First-principles data

## Co₇CuNi₂ in P3m1, trigonal
EAM (force field) results
G_VRH: 67.48 GPa
Young's modulus (Voigt–Reuss–Hill average): 179.3 GPa
elastic stiffness constant C11: 269.9 GPa
elastic stiffness constant C12: 148.5 GPa
elastic stiffness constant C13: 103.7 GPa
elastic stiffness constant C33: 316.5 GPa